Calculated properties

At the r2SCAN+rVV10 level, RbK₂Te₃ [Cmcm, #63] shows a 4p orbital population per Rb atom (occupied states) of 6.0, a mean energy of the filled rubidium 4p states measured from the Fermi level of -11.53 eV, a 3p orbital population per K atom (occupied states) of 6.0, a mean energy of the filled potassium 3p states measured from the Fermi level of -14.22 eV, a 5s orbital population per Te atom (occupied states) of 1.9 and a mean energy of the filled tellurium 5s states measured from the Fermi level of -10.29 eV.

According to r²SCAN, Yb₂Cu(BO₃)₂ [C2/m, #12] has a 5d orbital population per Yb atom (occupied states) of 0.9, a mean energy of the filled ytterbium 5d states measured from the Fermi level of -6.23 eV, a 4f orbital population per Yb atom (occupied states) of 13.5, a mean energy of the filled ytterbium 4f states measured from the Fermi level of -0.93 eV, a 3d orbital population per Cu atom (occupied states) of 9.7 and a mean energy of the filled copper 3d states measured from the Fermi level of -1.82 eV.

According to r²SCAN, AgCrTiS₄ [Cm, #8] has a 3p orbital population per S atom (occupied states) of 4.7 and a VBM-referenced center of mass of the occupied S 3p partial DOS of -3.13 eV.

According to r2SCAN+rVV10, CuNb₄C₂S₄ [P3m1, #156] has a 3d orbital population per Cu atom (occupied states) of 9.7, a mean energy of the filled copper 3d states measured from the Fermi level of -3.12 eV, a 4d orbital population per Nb atom (occupied states) of 4.0, a 2p orbital population per C atom (occupied states) of 3.2, a mean energy of the filled carbon 2p states measured from the Fermi level of -4.59 eV and a 3p orbital population per S atom (occupied states) of 4.5.

At the r²SCAN level, Al₈Ge [I4/mmm, #139] shows a 3p orbital population per Al atom (occupied states) of 2.0, a mean energy of the filled aluminum 3p states measured from the Fermi level of -4.64 eV, a 4s orbital population per Ge atom (occupied states) of 1.5, a mean energy of the filled germanium 4s states measured from the Fermi level of -7.65 eV, a 4p orbital population per Ge atom (occupied states) of 2.6 and a mean energy of the filled germanium 4p states measured from the Fermi level of -4.32 eV.

According to r²SCAN, LaCu₂AsN [Cmcm, #63] has a 4s orbital population per As atom (occupied states) of 1.6, a mean energy of the filled arsenic 4s states measured from the Fermi level of -11.59 eV, a 4p orbital population per As atom (occupied states) of 4.0, a mean energy of the filled arsenic 4p states measured from the Fermi level of -3.67 eV, a 2p orbital population per N atom (occupied states) of 4.2 and a mean energy of the filled nitrogen 2p states measured from the Fermi level of -2.67 eV.

At the r²SCAN level, BaIrAl₆ [P4/mmm, #123] shows a 5p orbital population per Ba atom (occupied states) of 5.9, a mean energy of the filled barium 5p states measured from the Fermi level of -13.15 eV, a 5d orbital population per Ir atom (occupied states) of 8.3, a mean energy of the filled iridium 5d states measured from the Fermi level of -2.93 eV, a 3p orbital population per Al atom (occupied states) of 2.2 and a mean energy of the filled aluminum 3p states measured from the Fermi level of -2.97 eV.

According to r²SCAN, Sr₂BeHfS₅ [Cmc2₁, #36] has a 5d orbital population per Hf atom (occupied states) of 2.5, a 3p orbital population per S atom (occupied states) of 5.0 and a VBM-referenced center of mass of the occupied S 3p partial DOS of -2.07 eV.